{"compound": "LuInO3", "space_group": "Pnma", "system": "(100) surface, 11.4 Å thick layer", "method": "vdW-DF2", "EA [eV]": 4.67}